First-principles data

1. Al3PdNb2 (P63/mmc, No. 194), Hf atom occupying a Nb lattice site, 1 out of 12: MS0 (remark: doubtful: it includes the strain energy of another functional's geometry) substitutional energy -0.08 eV
2. monoclinic Ga2S3 (Cc, No. 9), Pb atom occupying a Ga lattice site (site 2 of 2), 1 out of 12: PBEsol+D3(BJ) (remark: doubtful: it includes the strain energy of another functional's geometry) substitutional energy 2.23 eV
3. RhGe4 (P3121, No. 152), Pb atom occupying a Ge lattice site (site 1 of 3), 1 out of 24: DFT (PBEsol) substitutional energy 0.88 eV
4. In3AgAs2Te2 (P-4m2, No. 115), Ga atom occupying an In lattice site (next to 2 As and 2 Te), 1 out of 12: SCAN+rVV10 (remark: doubtful: it includes the strain energy of another functional's geometry) substitutional energy 0.11 eV
5. Al7AgLa2 (P-4m2, No. 115), Sn atom occupying an Al lattice site (site 2 of 5), 1 out of 28: DFT (PBEsol) substitutional energy 0.37 eV
6. Ir4ScSr2Ge3 (P-4m2, No. 115), Al atom occupying a Ge lattice site (4-fold site), 1 out of 12: SOGGA substitutional energy -0.14 eV
7. PbO2 (Pnma), Pd substituting for Pb, 1 in 8: DFT (PBEsol) substitutional energy 1.69 eV
8. Sr2CuO3 (Immm), Bi substituting for Cu, 1 in 5: r2SCAN meta-GGA substitutional energy 1.37 eV